First-principles data

orthorhombic Y₃Mn₄Ga₄ (Immm) | PBE | formation energy: -0.31 eV per atom
orthorhombic In₄Te₂SeS (Fmm2) | PBEsol | formation energy: -0.32 eV per atom
ScBi2AlO6 (R3) | MS2 (remark: doubtful: it includes the strain energy of another functional's geometry) | formation energy: -2.22 eV per atom
rhombohedral PbGeSTe (R3m) | revTPSS | formation energy: -0.29 eV per atom